DFT results

Ni₄AuZn₃ (space group Pmma), neutral gold antisite on the zinc site (Au(Zn)) (site 2 of 3), 32-atom supercell, elemental reference states
functional: PET-OMat-S (machine-learned potential)
formation energy: 0.6 eV

RhZn₂Ga (space group P6₃/mmc), (0001) surface plane, film thickness 7.9 Å
functional: TM
remark: doubtful: it includes the strain energy of another functional's geometry
surface energy: 1.4 J/m²

Ge3Si2C (space group I-4m2), (100) surface, 7.4 Å film, hydrogen-capped
functional: LDA
electron affinity: 3.8 eV

Ni₂B (dinickel boride) (space group Pnma)
functional: HSE12
density of states within about 0.4 eV of the Fermi level: 0.332 states/eV per atom

Nb₂Mo (space group I4/mmm), (001) surface plane, film thickness 9.7 Å
functional: LDA
density of states within about 0.2 eV of the Fermi level: 1.232 states/eV per atom

Fe₄Pt₅ (space group I4/mmm)
functional: r2SCAN
formation energy: -0.3 eV per atom

Nb₉AlB₁₇ (space group Cm), mid pair
functional: PBEsol
density of states within about 0.4 eV of the Fermi level: 0.343 states/eV per atom
interaction energy of the pair (negative for attraction): -0.456 eV

In₂MnZr₂S₆ (space group C2/m), (010) surface plane, film thickness 5.4 Å
functional: r2SCAN+rVV10
remark: not the ground state; doubtful: it includes the strain energy of another functional's geometry
surface energy: 1.2 J/m²

L10 FeNi (space group P4/mmm), (110) surface plane, film thickness 8.7 Å
functional: mBEEF
magnetic moment: 1.8 μB per atom

Hf₂NbSe₂Te₄ (space group P3m1), neutral tellurium-site vacancy (V(Te)) (site 4 of 4), 36-atom simulation cell
functional: r2SCAN+D3(BJ)+SOC
density of states within about 0.4 eV of the Fermi level: 0.419 states/eV per atom

Ba2GaSe (space group Cmcm), (001) surface, 4.5 Å film
functional: r2SCAN
surface energy: 0.5 J/m²

MgGa2SnAs4 (space group I-42m), Tl substituting for Ga, 1 in 8
functional: HSE06
remark: doubtful: it includes the strain energy of another functional's geometry
substitution energy: 1.1 eV

Ta6SnAu (space group Pm-3)
functional: optB88-vdW
remark: doubtful: it includes the strain energy of another functional's geometry
energy of mixing from Ta3Sn and Ta3Au in the Pm-3n structure: 32.28 meV/atom

As₂Se₃ (arsenic triselenide) (space group P3̄m1), sheet, 2-layer slab
functional: HISS
electron effective mass: 0.11 electron masses

Y₃PtZn₂ (space group P3̄m1), (112̄0) surface plane, film thickness 9.8 Å
functional: r2SCAN
surface energy: 1.1 J/m²

La₃Pt₂Ge₄ (space group C2/m), lutetium incorporated on the lanthanum sublattice (Lu(La)) (site 2 of 2), with 11.1% lutetium
functional: r2SCAN+SOC
density of states within about 0.4 eV of the Fermi level: 0.469 states/eV per atom